formula, symmetry, case, method, remark, result
low-density amorphous InGaZnO4 (5.53 g/cm³), -, "O atom (bonded to 4 In at 2.06 to 2.42 Å), defect-free, melt-quenched sample 4", LAK on r2SCAN geometries, such values missed their lab check; a learned potential made the glass, quadrupole coupling C_Q of ¹⁷O 3.19 MHz
2×1-reconstructed (100) face of silicon with one hydrogen atom chemisorbed on every dimer atom, -, "band of the antisymmetric C-H stretch of CH3 bonded to Al (4 modes per cell) at the reacting site after the step Si-H* + AlMe3 → Si-AlMe2* + CH4, A_cell = 1.2 nm²", r2SCAN+rVV10, the product may have lower forms, harmonic wavenumber (intensity-weighted mean) 3080 cm-1; anharmonic wavenumber (Morse estimate) 2951 cm-1; harmonic wavenumber with D in place of H 2276 cm-1
gaseous SiCl2(NMe2)2, -, name: dichlorobis(dimethylamino)silane, ωB97M-V//ωB97X-D3(BJ), the ion is at best metastable, Si 3p share of the extra electron's orbital in the relaxed anion 32 %; Cl 3p share of the extra electron's orbital in the relaxed anion 27 %; Si 3s share of the extra electron's orbital in the relaxed anion 23 %; N 2p share of the extra electron's orbital in the relaxed anion 8 %; root-mean-square radius of the extra electron's orbital in the relaxed anion 2.1 Å
"aqueous conversion of [Ce(NH2OH)(H2O)7]³⁺ (dodecahedral, doublet, ligand bound by 1 O on N, protonated at amine N) to [Ce(NH2OH)(H2O)8]³⁺ (capped square antiprismatic, doublet, ligand bound by 1 O on N, protonated at amine N)", -, "balanced by liquid water; ligand, in any protonation state: hydroxylamine", ωB97M-V/SMD//B3LYP-D4 with no outer waters, not checked against measurements, standard Gibbs energy change at 25 °C -4.0 kJ/mol
the gas-phase reaction AlHMe2 + H2O → AlHMe(OH) + CH4, -, -, ωB97M(2)//PBE0-D3(BJ), not checked against measurements, reaction enthalpy at 298 K -145.4 kJ/mol
amorphous In-Ga-Zn oxide (In:Ga:Zn = 2:1:2), -, "In atom (bonded to 5 O; 2.62 Å from the defect) at an O vacancy holding two H (charge +2; as one H on metal and a hydroxyl; the missing O was bonded to 1 In, 1 Ga and 2 Zn; nearest metals Zn at 1.8 Å, Zn at 2.0 Å, Ga at 2.2 Å, In at 2.9 Å and Zn at 3.3 Å)", LAK on r2SCAN geometries, "such values missed their lab check, which had only other elements; a learned potential made the glass; the sign means little, as η is near 1", quadrupole coupling C_Q of ¹¹⁵In -184 MHz
bare W(110) slab, -, "bis(cyclopentadienyl)dimethylhafnium adsorbed on a full inhibitor layer of bis(dimethylamino)dimethylsilane (bound by SiMe2(NMe2)2 → SiC4H12N* + C2H6N*; 1.3 per nm²), less one molecule per cell,, slab cell with a surface area of 1.48 nm²", r2SCAN+rVV10, -, shortest distance from the molecule's C to the surface's W 2.16 Å; height of the precursor's Hf above the undisturbed layer's top heavy atom 0.7 Å; net Bader charge of the adsorbed molecule -1.04 e
one V atom on free-standing pristine monolayer 1H-MoSe2, -, -, HSE06+rVV10 on r2SCAN+rVV10 geometries, the same calculation in r2SCAN+rVV10 missed its lab check, "binding energy (at its deepest site, against the free atom, positive if bound) 1.98 eV"
the reaction cyclo[CCCHCHCHCH]* → CCHCHCHCHC* on Ir(111), -, -, r2SCAN+rVV10//rev-vdW-DF2, the same calculation in rev-vdW-DF2 missed its lab check, activation barrier from the adsorbed reactant 1.04 eV
CdTe, No. 216, "30-degree Shockley partial, Burgers vector 1/6⟨112⟩, line along ⟨110⟩, glide plane (111), core structure: glide set, unreconstructed, dipole array with cores 22 Å apart", r²SCAN, not checked against measurements, smallest bond angle (at the Cd core) 93 degrees; largest bond angle (at the Cd core) 125 degrees; lowest change in an atom's Voronoi volume from the bulk (at the Cd core) -2.0 %; highest change in an atom's Voronoi volume from the bulk (at the Cd core) 15.5 %
dissociation of adsorbed SiH2Cl into adsorbed SiH2 and Cl on Si/Ti-terminated C54 TiSi2(131) (a < b < c setting), -, -, rev-vdW-DF2, this method missed its lab check, activation barrier from the adsorbed reactant 0.06 eV
the gas-phase dissociation HfEt(NMe2)⁻ → Hf(NMe2) + C2H5⁻, -, -, ωB97M-V//ωB97X-D3(BJ), not checked against measurements; more diffuse functions might bind the anion more, dissociation energy at 0 K 3.13 eV
the reaction H2* → 2 H* on Mo(110) precovered with 10.7 H per nm², -, 1.12 nm² cell, harmonic transition-state theory on optB88-vdW//rev-vdW-DF2, the same calculation in rev-vdW-DF2 missed its lab check on clean surfaces' barriers, "log10 of the backward rate constant in s⁻¹ (300 °C, per site at unit coverages) 4.3; log10 of the reaction probability per collision from the gas (300 °C, if the layer doesn't block it) -0.9"
gas-phase reaction Rh2Cl2(PF3)4 → Rh2Cl2(PF3)3 + PF3, -, -, rev-vdW-DF2//PBE0-D3(BJ), not checked against measurements, reaction enthalpy at 298 K 197.0 kJ/mol
gas-phase ion-pair formation e⁻ + WCp(CO)2(NO) → W(CO)2(NO)⁺ + Cp⁻ + e⁻, -, -, B2GP-PLYP-D3(BJ)//ωB97X-D3(BJ), not checked against measurements, thermochemical threshold energy at 0 K 11.02 eV
one manganese atom on an unsupported 1H-NbS2 monolayer with a pair of sulfur vacancies stacked directly above one another in the two faces, -, -, RPBE on rev-vdW-DF2 geometries, not checked against measurements; assumes that the spin changes freely, barrier to pass through the sheet from where it lands 2.17 eV
aqueous species MnF4(H2O)2⁻, -, "octahedron, 2S+1 = 5", B3LYP-D4/C-PCM with no outer waters, -, bond length from Mn to F 1.857 Å; bond length from Mn to water 2.350 Å
perfect crystal of CsCl-type NiAl, -, "tension normal to (111) at 0 K, lateral lattice fixed, no shear, smallest cell so no slip is possible, tensile stress positive", r²SCAN, -, normal stress (at 18% strain) 28.6 GPa; normal stress (at 21% strain) 29.4 GPa; normal stress (at 24% strain) 29.8 GPa; normal stress (at 27% strain) 29.9 GPa; normal stress (at 27.75% strain) 29.8 GPa; normal stress (at 28.5% strain) 29.7 GPa
reaction Ru(C6H6)(chd)* → Ru(cyclo[CCHCHCHCHCH])(chd)* + H* on Ru(0001) precovered with 2.5 CN per nm², -, "1.59 nm² cell, chd: 1,3-cyclohexadiene", RPBE//rev-vdW-DF2, this method puts whole depositions too far uphill, reaction energy (each species adsorbed separately) -1.87 eV
vanadium on W's site in free-standing monolayer 2H-WTe2, -, -, r2SCAN+rVV10, such values missed their lab check, transition level above valence band (0/-1) 0.42 eV; transition level below conduction band (0/-1) 0.76 eV; transition level relative to the vacuum level (0/-1) -4.46 eV
monoclinic HfO2, -, "Ag_Hf, M_tot = 1 μ_B at q = -2, M_tot = 0 μ_B at q = -3", r²SCAN, -, mass-weighted displacement ΔQ between the charge states (-2/-3) 4.43 amu^½ Å; largest displacement of an atom between the charge states (-2/-3) 0.38 Å
amorphous In-Ga-Zn oxide (In:Ga:Zn = 3:2:1), -, "Zn atom (neighbours O at 1.89, 1.96, 1.99 and 2.02 Å; nearest metal In at 2.98 Å), defect-free, quenched sample 2", LAK ΔSCF on r2SCAN geometries, not checked against measurements; a learned potential made the glass, core-level Zn 2p binding-energy shift (relative to its element's mean in the defect-free film) -0.29 eV
ZnO, -, "N_O, M_tot = 2 μ_B at q = +1, M_tot = 1 μ_B at q = 0", r²SCAN, one charge is never the lowest (negative U); one charge would lose its carrier to a band; such values missed their lab check, "effective phonon energy (charge +1, along the +1/0 configuration coordinate) 15 meV; relaxation energy (charge 0, from the geometry of charge +1) 0.29 eV; Huang Rhys factor (charge 0, from the geometry of charge +1) 7.3; effective phonon energy (charge 0, along the +1/0 configuration coordinate) 20 meV; emission width at 0 K (electron capture at charge +1) 0.30 eV"
dissociation of adsorbed Ti(CH3)F3 into adsorbed TiF3 and CH3 on the Al-terminated Al3Ti(110) surface, -, -, RPBE//rev-vdW-DF2, this method puts whole depositions too far uphill, reaction energy (each species adsorbed separately) 0.44 eV
aqueous wet-etch step in which two HF together break the Si-O bond of the SiO2 model Si(OSiH3)(OH)2-OSiH3, -, "with 3 extra water molecules treated explicitly, 1 mol L⁻¹ preassembled etchant, via an associative pathway", r2SCAN-D4/SMD//B3LYP-D4, this method missed its lab check; the change with temperature is unreliable, "log10 of the Eyring rate per bond in s⁻¹ (80 °C, 1 mol/L of preassociated etchant) 2.9"
bare Cu(100), -, "ordered monolayer of the phosphonic acid C6H7O3P (R-PO(OH)2 → RPO3* + H2, R = phenyl), 3.94 molecules per nm², 2 per cell", BEEF-vdW on rev-vdW-DF2 geometries, not checked against measurements, "reaction energy per molecule (from the uncoated surface and the gas, negative if favourable) -1.14 eV; work function of the uncoated surface 4.74 eV"
amorphous 1:1:4 indium-gallium-zinc oxide, -, "Zn atom (neighbours O at 1.91, 1.93, 2.06, 2.24 and 2.25 Å; nearest metal Ga at 2.87 Å; 2.76 Å from the defect) at interstitial H (charge +1; as a hydroxyl; nearest metals Zn at 2.3 Å, Ga at 2.4 Å, Ga at 2.7 Å, Zn at 2.8 Å and Zn at 3.2 Å)", r²SCAN, "not checked against measurements; a learned potential made the glass; includes a lasting rearrangement of the glass; without the cell's charged background, about 0.2 eV higher per unit of positive charge; with the core hole its sign may differ", initial-state Zn 1s binding-energy shift (relative to its element's mean in the defect-free film) -0.06 eV; initial-state Zn 1s binding-energy shift (relative to the same atom without the defect) 0.51 eV
RuAl(110) + 12.0 Br/nm² (adsorbed on the bare surface), -, A = 1.00 nm² per surface cell, r2SCAN+rVV10, "a rebuilt layer, which a real surface needn't reach; r2SCAN+rVV10's magnetism here may be an artefact", mean Bader charge before the modification (lifted surface Al bonded to 4 Br of the added atoms) 1.72 e; mean Bader charge after the modification (lifted surface Al bonded to 4 Br of the added atoms) 2.37 e
alpha-quartz SiO2, -, "C_O–Ge_Si pair, charge 0, spin 1, about C1 symmetry, nucleus: Si with 3 O at 1.60 to 1.62 Å and 1 C at 1.79 Å, 1.79 Å from the atom with the most spin", DD-PBE0 on HSE06 geometries, -, net spin on the atom (in its Voronoi cell) 0.041 electrons
Cl-covered Si0.5Ge0.5(100)-(2×1) in which both atoms of every dimer carry one Cl each, -, "reaction Si2H6 → SiH2(SiH3)* + H* (opening one of the surface's Si-Ge bonds), slab cell with a surface area of 1.22 nm²", optB88-vdW//r2SCAN+rVV10, "r2SCAN+rVV10 missed its lab check on barriers; a lower path may exist; a lower, reacted state exists; one random arrangement of the alloy", activation barrier (from the adsorbed state) 1.75 eV
transfer of HfCl4 from the crystal to the gas phase, -, "crystallizing as chains in P2/c, with Z = 2 for the primitive cell", rev-vdW-DF2, "this method missed its lab check on differences between like compounds; probably too high, as the crystal has no thermal expansion or disorder", sublimation entropy at 298 K and 1 bar 189 J/(mol K)
gas-phase dissociative ionization e⁻ + NiPr2 → NiPr + iPr⁺ + 2 e⁻, -, parent molecule: diisopropylaminyl radical, PBE0-D3(BJ)//ωB97X-D3(BJ), not checked against measurements, thermochemical threshold energy at 0 K 10.35 eV